Ba2HfSe4 (I4/mmm) by GGA-PBEsol => theoretical smallest direct gap 0.519 eV
SrMgO2 (P4/nmm) by GW (G₀W₀@r2SCAN) => theoretical smallest direct gap 5.659 eV
Au₃TaSe₂Te₂ (Cmm2) by DD-RSH-CAM => theoretical smallest direct gap 2.219 eV
CsPbBr₃ (R3̄c), +3% biaxial strain in the (0001) plane by rSCAN => theoretical smallest direct gap 2.293 eV
InAlS₃ (Cmc2₁) by DD-r2SCANH+SOC => theoretical smallest direct gap 3.719 eV
RbTcO₄ (I4₁/a), on the lattice of KTcO4 by SCAN => theoretical smallest direct gap 3.756 eV
BS (Fmm2), on the lattice of BSe by HSE06+D3 => theoretical smallest direct gap 3.695 eV
ZrGe2O6 (P-31m), +6.75% shear strain between [11-20] and [0001] by HSE => theoretical smallest direct gap 5.267 eV
ScZn₂SbO₆ (R3), +1.2% uniaxial strain along [0001] by GGA-PBEsol => theoretical smallest direct gap 2.550 eV
Cu₂ZnSnS₄ (I4̄2m), +3% uniaxial strain along [100] by r2SCAN0 => theoretical smallest direct gap 1.940 eV
ordered Mg₀.₅Zn₀.₅Se (P3m1), -2% uniaxial strain along [0001] by B1WC => theoretical smallest direct gap 2.573 eV
Rb₃GaH₆ (Fm3̄m) by DSH => theoretical smallest direct gap 4.746 eV